crystal, system, functional, remark, quadrupole coupling C_Q of ¹⁷O [MHz]
amorphous InGaZnO4, "O atom (bonded to 2 In, 1 Ga and 1 Zn; 2.97 Å from the defect) at an O vacancy holding one H (charge -1; as H on metal; the missing O was bonded to 3 In and 1 Zn; nearest metals Zn at 1.7 Å, In at 2.0 Å, In at 2.3 Å, In at 2.3 Å and Zn at 3.0 Å)", LAK on r²SCAN geometries, "such values missed their lab check; a learned potential made the glass; it may ionize in a larger cell; metals trap two of the electrons, and in HSE06 such forms are almost never as stable as charge +1", 1.59